At the DFT (r2SCAN) level, CoPd2 (space group Immm, No. 71) shows a net spin moment of 0.91 μ_B/atom.

At the r²SCAN+rVV10 level, ordered YbTe0.8S0.2 (space group R-3m, No. 166) shows a formation energy from the elements of -1.94 eV per atom.

At the r²SCAN+rVV10 level, Zn4GaAl5Se12 (space group P1) shows a shear modulus of 22 GPa and an elastic modulus of 56 GPa.

In the lab, Zr (P63/mmc) shows a work function of 4.12 eV (thermionic emission). At the DFT (r2SCAN) level, an α-zirconium(11-22) slab (space group P6_3/mmc, No. 194) shows a workfunction of 3.54 eV.

At the DFT (r2SCAN) level, a BaLaPd4Si4(001) slab (space group P4/mmm, No. 123) shows a surface formation energy of 0.86 J/m².

According to DD-r²SCANH, KB5C (space group P3_1, No. 144) has a computed band gap of 2.40 eV.

At the DFT (r2SCAN) level, ordered Rb0.5Na0.5HoO2 (space group P-6m2, No. 187) shows a shear modulus of 44 GPa and an elastic modulus of 114 GPa.

At the hybrid DFT (HSE06) level, ZnBe3Se4 (space group P3m1) shows a computed smallest valence-to-conduction band separation at the same k-point of 3.82 eV, a calculated density of 4.57 g/cm³ and an energy relative to competing phases of 45 meV per atom.